{"formula": "Ga3AlN3P", "sg": "R3m", "xc": "HISS", "calculated lowest direct bandgap [eV]": 1.437}